Crystal, Symmetry, Theory, ΔHf [eV per atom]
Co5Pt4, "Cmcm, no. 63", r²SCAN, -0.09
CaN4, "I41/amd, no. 141", r2SCAN+rVV10, -0.38
LiSrGaAl2N4, P-1, r²SCAN, -1.14
RbMo2HgSb5, I4/mcm, r²SCAN, 0.02
Mo2AuN, "P-3m1, no. 164", r²SCAN, -0.20
Cs2Sc3MgIr8Al2Ge2, "I4/mmm, no. 139", r2SCAN+rVV10, -0.67
CeThO4, "R-3m, no. 166", r²SCAN, -3.95
Ag7MnV7SiF48, "C2/m, no. 12", r²SCAN, -2.63